Pt2Ni6GeSi7 (No. 6), at 5 GPa | r2SCAN | V/N 13 A^3/atom
Li2TaNbO6 (Amm2), +1.5% biaxial strain in the (100) plane | PET-OMAD-S (machine-learned potential) | V/N 14 A^3/atom
MoTaCSi (No. 160) | r2SCAN | V/N 14 A^3/atom
GeSc2Se2Te2 (No. 119), uniaxial strain ε = +2% along [100] | PET-OMAD-S (machine-learned potential) | V/N 26 A^3/atom